aluminium nitride (AlN), nearest-neighbor Be_Al–Y_Al pair, charge 0, spin 1/2, about C1 symmetry, nucleus: Al with 4 N at 1.88 to 1.90 Å, 4.37 Å from the atom with the most spin
functional: HSE06
remark: the isotropic part lacks core polarization
principal ²⁷Al hyperfine value (smallest in size): 11.3 MHz
principal ²⁷Al hyperfine value (middle in size): 11.5 MHz
principal ²⁷Al hyperfine value (largest in size): 23.2 MHz